DFT results

Task: estimate the PBE result for NbPbS2 (P63/mmc).
Answer: density of states within about 0.2 eV of the Fermi level 0.327 states/eV per atom

Task: estimate the PBE result for Co2NiSi6 (Immm, No. 71) (at 5 GPa).
Answer: density of states within about 0.2 eV of the Fermi level 0.212 states/eV per atom